First-principles data

Q: What does r2SCAN-D4//ωB97X-D3(BJ) give for gaseous MoCpH(CO) (name: carbonyl(cyclopentadienyl)hydridomolybdenum) (remark: not checked against measurements)?
A: The vertical ionisation energy (VIE) is 6.84 eV, the AIE is 6.72 eV and the vertical electron affinity is 1.09 eV.

Q: What does ωB97M-V//ωB97X-D3(BJ) give for gaseous SiCl(NCO) (name: chloro(isocyanato)silicon) (remark: not checked against measurements)?
A: The vertical ionisation energy (VIE) is 9.85 eV, the AIE is 9.36 eV, the vertical electron affinity is 0.80 eV, the adiabatic electron affinity EA_ad is 1.10 eV and the anion vertical detachment energy is 1.33 eV.

Q: What does PBE0-D3(BJ)//ωB97X-D3(BJ) give for gaseous [LiBr]2 (name: lithium bromide dimer) (remark: not checked against measurements)?
A: The vertical ionisation energy (VIE) is 9.59 eV, the AIE is 8.77 eV, the vertical electron affinity is 0.24 eV, the EA_ad (rearranged anion structure) is 0.32 eV and the vertical electron detachment energy of the rearranged anion is 1.56 eV.

Q: What does PBE0-D3(BJ)//ωB97X-D3(BJ) give for gaseous BiCl (name: bismuth monochloride) (remark: not checked against measurements)?
A: The vertical ionisation energy (VIE) is 8.24 eV, the AIE is 8.21 eV, the vertical electron affinity is 1.45 eV, the adiabatic electron affinity EA_ad is 1.64 eV and the anion vertical detachment energy is 1.66 eV.

Q: What does ωB97M-V//ωB97X-D3(BJ) give for gaseous Ti(SH)3 (name: tris(sulfanyl)titanium) (remark: not checked against measurements; unsure, as CCSD(T) disagrees)?
A: The vertical ionisation energy (VIE) is 8.36 eV and the AIE is 8.00 eV.

Q: What does r2SCAN-D4//ωB97X-D3(BJ) give for gaseous SiF2Br2 (name: dibromodifluorosilane) (remark: this method's mean absolute error is over its lab check's limit)?
A: The vertical ionisation energy (VIE) is 10.94 eV.

Task: estimate the r2SCAN-D4//ωB97X-D3(BJ) result for gaseous VH2 (name: vanadium dihydride) (remark: not checked against measurements).
Answer: vertical ionisation energy (VIE) 8.24 eV, AIE (cation rearranges) 6.94 eV, vertical electron affinity 0.82 eV, adiabatic electron affinity EA_ad 0.76 eV and anion vertical detachment energy 1.32 eV

Q: What does ωB97M-V//ωB97X-D3(BJ) give for gaseous Fe(CO)3(OH2) (name: aquatricarbonyliron) (remark: not checked against measurements)?
A: The vertical ionisation energy (VIE) is 6.99 eV and the vertical electron affinity is 0.26 eV.

Q: What does ωB97M-V//ωB97X-D3(BJ) give for gaseous CrOF2 (name: difluorooxochromium) (remark: not checked against measurements)?
A: The vertical ionisation energy (VIE) is 11.77 eV, the AIE is 11.35 eV, the vertical electron affinity is 1.92 eV and the adiabatic electron affinity EA_ad is 2.46 eV.

Task: estimate the PBE0-D3(BJ)//ωB97X-D3(BJ) result for gaseous Se(OH)2 (name: dihydroxoselenium) (remark: not checked against measurements).
Answer: vertical ionisation energy (VIE) 9.10 eV, AIE 8.67 eV, adiabatic electron affinity EA_ad 0.72 eV and anion vertical detachment energy 2.60 eV

Task: estimate the B2GP-PLYP-D3(BJ)//ωB97X-D3(BJ) result for gaseous TaH2Cl2 (name: dichlorodihydridotantalum) (remark: not checked against measurements).
Answer: vertical ionisation energy (VIE) 7.88 eV, AIE 7.65 eV, vertical electron affinity 0.99 eV, adiabatic electron affinity EA_ad 1.29 eV and anion vertical detachment energy 1.71 eV

Task: estimate the r2SCAN-D4//ωB97X-D3(BJ) result for gaseous CoCp(CO)(PH3) (name: carbonyl(cyclopentadienyl)(phosphine)cobalt) (remark: not checked against measurements; the double hybrid and the other functionals disagree).
Answer: vertical ionisation energy (VIE) 6.74 eV, AIE 6.49 eV and adiabatic electron affinity EA_ad 0.39 eV

Task: estimate the r2SCAN-D4//ωB97X-D3(BJ) result for gaseous Zr(OEt)4 (name: tetraethoxozirconium) (remark: not checked against measurements).
Answer: vertical ionisation energy (VIE) 8.31 eV and AIE 8.37 eV

Task: estimate the B2GP-PLYP-D3(BJ)//ωB97X-D3(BJ) result for gaseous HfCl(NH2) (name: amidochlorohafnium) (remark: not checked against measurements; the spin-orbit correction may lower a closed shell slightly too much).
Answer: vertical ionisation energy (VIE) 7.24 eV, AIE 6.87 eV, vertical electron affinity 0.55 eV and adiabatic electron affinity EA_ad 0.69 eV

Q: What does CCSD(T)//ωB97X-D3(BJ) give for gaseous In(OSiH3) (name: (siloxo)indium) (remark: not checked against measurements)?
A: The vertical ionisation energy (VIE) is 9.88 eV, the AIE is 9.38 eV, the vertical electron affinity is 0.22 eV, the adiabatic electron affinity EA_ad is 0.33 eV and the anion vertical detachment energy is 0.48 eV.

Task: estimate the ωB97M-V//ωB97X-D3(BJ) result for gaseous Ru(EtCp)Et (name: ethyl(ethylcyclopentadienyl)ruthenium) (remark: not checked against measurements).
Answer: vertical ionisation energy (VIE) 6.72 eV, AIE 6.39 eV, vertical electron affinity 0.06 eV, adiabatic electron affinity EA_ad 0.42 eV and anion vertical detachment energy 0.57 eV

Q: What does PBE0-D3(BJ)//ωB97X-D3(BJ) give for gaseous La(vinyl)Cl2 (name: dichloro(vinyl)lanthanum) (remark: not checked against measurements)?
A: The vertical ionisation energy (VIE) is 9.32 eV, the AIE (cation rearranges) is 8.16 eV, the vertical electron affinity is 0.98 eV, the adiabatic electron affinity EA_ad is 1.09 eV and the anion vertical detachment energy is 1.26 eV.

Q: What does B2GP-PLYP-D3(BJ)//ωB97X-D3(BJ) give for gaseous SbH2(SMe) (name: dihydrido(methanethiolato)antimony) (remark: not checked against measurements)?
A: The vertical ionisation energy (VIE) is 8.89 eV, the AIE is 8.47 eV, the adiabatic electron affinity EA_ad is 0.25 eV and the anion vertical detachment energy is 0.97 eV.

Task: estimate the CCSD(T)//ωB97X-D3(BJ) result for gaseous HfH2F2 (name: difluorodihydridohafnium) (remark: not checked against measurements).
Answer: vertical ionisation energy (VIE) 11.41 eV, AIE (cation rearranges) 9.33 eV, vertical electron affinity 0.12 eV, adiabatic electron affinity EA_ad 0.33 eV and anion vertical detachment energy 0.97 eV

Task: estimate the r2SCAN-D4//ωB97X-D3(BJ) result for gaseous SnI2 (name: tin diiodide) (remark: not checked against measurements).
Answer: vertical ionisation energy (VIE) 8.68 eV, AIE (cation rearranges) 8.65 eV and adiabatic electron affinity EA_ad 1.95 eV

Q: What does PBE0-D3(BJ)//ωB97X-D3(BJ) give for gaseous SiMe2(SiH3) (name: dimethyl(silyl)silicon) (remark: not checked against measurements)?
A: The vertical ionisation energy (VIE) is 7.40 eV, the AIE is 6.57 eV, the vertical electron affinity is 0.61 eV, the adiabatic electron affinity EA_ad is 1.23 eV and the anion vertical detachment energy is 1.82 eV.

Q: What does r2SCAN-D4//ωB97X-D3(BJ) give for gaseous SnH2(OH) (name: dihydrido(hydroxo)tin) (remark: not checked against measurements)?
A: The vertical ionisation energy (VIE) is 8.42 eV, the AIE is 7.58 eV, the vertical electron affinity is 1.29 eV, the adiabatic electron affinity EA_ad is 1.99 eV and the anion vertical detachment energy is 2.57 eV.

Task: estimate the PBE0-D3(BJ)//ωB97X-D3(BJ) result for gaseous TiCl3(OiPr) (name: trichloro(isopropoxo)titanium) (remark: not checked against measurements).
Answer: vertical ionisation energy (VIE) 10.59 eV, vertical electron affinity 1.46 eV, adiabatic electron affinity EA_ad 2.12 eV and anion vertical detachment energy 2.69 eV

Q: What does ωB97M-V//ωB97X-D3(BJ) give for gaseous Mo(NCMe) (name: (acetonitrile)molybdenum) (remark: not checked against measurements)?
A: The vertical ionisation energy (VIE) is 6.96 eV and the AIE (cation rearranges) is 5.40 eV.